Simulation summary

carlinite (thallous sulfide) was studied in r²SCAN, where its cohesive energy equals 2.81 eV atom⁻¹. In experiments on Tl2S (R-3), the cohesive energy is 2.52 eV per atom (heats of formation).